Crystal	Symmetry	Method	E_f [eV atom⁻¹]
monoclinic Y6CrGe	C2/m, monoclinic	DFT-r2SCAN	-0.24
trigonal SrMg2RuH8	P-3m1, trigonal	DFT-r2SCAN	-0.50
cubic LiV3Se4	P-43m, cubic	DFT-r2SCAN	-0.87
tetragonal Y2IrAuBi2	P-4m2, tetragonal	r2SCAN+D4	-0.85
orthorhombic Sc2InN3	Cmc21, orthorhombic	DFT-r2SCAN	-1.30
monoclinic K3Na2Sr3Nb4Mo4O24	C2, monoclinic	DFT-r2SCAN	-2.66
orthorhombic Sr5P2O2	Pbcm, orthorhombic	DFT-r2SCAN	-2.01
Ru2P2Se	P21	r2SCAN+rVV10	-0.61